Calculated properties

Crystal & Functional & Remark & log10 of the high-pressure-limit rate constant (cm³ molecule⁻¹ s⁻¹) at 100 °C & log10 of the high-pressure-limit rate constant (cm³ molecule⁻¹ s⁻¹) at 200 °C & log10 of the high-pressure-limit rate constant (cm³ molecule⁻¹ s⁻¹) at 300 °C & log10 of the high-pressure-limit rate constant (cm³ molecule⁻¹ s⁻¹) at 400 °C \\
\hline
gas-phase protolysis Ti(CH3)2Cp2 + HI → Ti(CH3)Cp2I + CH4 & transition-state theory with Eckart tunneling on r2SCAN-D4//ωB97X-D3(BJ) & the same calculation in ωB97M-V missed its lab check on rates & -13.7 & -13.8 & -13.9 & -14.0 \\